Formula & Symmetry & System & Functional & Remark & Result \\
\hline
θ-Al2O3 & - & H–H defect pair (H(i)–H(i)), charge +1, spin 1/2, about C1 symmetry, nucleus: O with 3 Al at 1.74 to 1.83 Å, 2.46 Å from the atom with the most spin & HSE & this charge is never the stable one & isotropic ¹⁷O hyperfine coupling a -31.2 MHz; axial ¹⁷O hyperfine coupling b (A∥ = a + 2b) -7.07 MHz; quadrupole coupling eQVzz/h of ¹⁷O 3.55 MHz; field-gradient asymmetry η 0.28; net spin on the atom (in its Voronoi cell) 0.041 electrons; net s spin on the atom (in its PAW sphere) 0.004 electrons \\
monoclinic ZrO2 & P2_1/c, #14 & substitutional Tc impurity at the Zr site (Tc(Zr)), charge +2, spin 1/2, about C1 symmetry, nucleus: O with 1 Tc at 1.99 Å and 3 Zr at 2.24 to 2.44 Å, 1.99 Å from the atom with the most spin & HSE & - & isotropic ¹⁷O hyperfine coupling a -2.42 MHz; axial ¹⁷O hyperfine coupling b (A∥ = a + 2b) -9.87 MHz; quadrupole coupling eQVzz/h of ¹⁷O -5.48 MHz; field-gradient asymmetry η 0.28; net spin on the atom (in its Voronoi cell) 0.041 electrons; net p spin on the atom (in its PAW sphere) 0.025 electrons \\
ordered Hf0.5Zr0.5O2 & Pc, #7 & C–C defect pair (C(O)–C(O)), polar orthorhombic phase, Hf and Zr in alternate (001) planes, charge +1, spin 1/2, on the O site with 2 Hf and 2 Zr at a mean 2.19 Å and the O site with 2 Hf and 2 Zr at a mean 2.19 Å, about C1 symmetry, nucleus: O with 2 Hf at 2.05 to 2.12 Å and 1 Zr at 2.06 Å, 2.71 Å from the atom with the most spin & r2SCAN on HSE06 geometries & this charge is never the stable one; in a test radical the isotropic part was over 25% off the all-electron value & isotropic ¹⁷O hyperfine coupling a -10.4 MHz; axial ¹⁷O hyperfine coupling b (A∥ = a + 2b) -4.12 MHz \\
monoclinic HfO2 & - & substitutional Os impurity at the Hf site (Os(Hf)), charge -3, spin 1/2, about C1 symmetry, nucleus: O with 1 Os at 2.08 Å and 3 Hf at 2.10 to 2.22 Å, 2.08 Å from the atom with the most spin & HSE & this charge is never the stable one & isotropic ¹⁷O hyperfine coupling a 1.21 MHz; axial ¹⁷O hyperfine coupling b (A∥ = a + 2b) -2.74 MHz; quadrupole coupling eQVzz/h of ¹⁷O -2.99 MHz; field-gradient asymmetry η 0.59; net spin on the atom (in its Voronoi cell) 0.008 electrons; net p spin on the atom (in its PAW sphere) 0.002 electrons \\